Computed values

Calculations on an O atom (bonded to 1 In, 1 Ga and 1 Zn; 3.20 Å from the defect) at interstitial H (charge -1; as a hydroxyl; nearest metals In at 2.3 Å, Ga at 2.5 Å, In at 2.5 Å, Ga at 2.8 Å and Zn at 3.0 Å) in amorphous InGaZnO4 (cooled at 3 K/ps) with LAK on r2SCAN geometries (remark: such values missed their lab check; a learned potential made the glass; metals trap two of the electrons, and in HSE06 such forms are almost never as stable as charge +1) yield a ¹⁷O quadrupolar coupling constant C_Q of 5.21 MHz.